With EAM (force field), we obtain for cubic Laves phase ZrFe₂ (uniaxial strain ∥ [110]: -0.75%) a strain energy per atom of 0.654 meV per atom and a tension-positive uniaxial stress of -2.044 GPa.
With PET-OMat-S (machine-learned potential), we obtain for MnFe₃ (#166) (ε_biax = -0.5% in the (11-20) plane) a strain energy per atom of 0.538 meV per atom and a mean in-plane stress σ∥ (positive = tensile) of -1.624 GPa.